{"formula": "TaHCp2(NH) adsorbed on N-terminated ε-TaN(10-11)", "xc": "rev-vdW-DF2", "Ta–H bond length in the adsorbate [Å]": 1.80, "Ta–N bond length in the adsorbate [Å]": 2.04}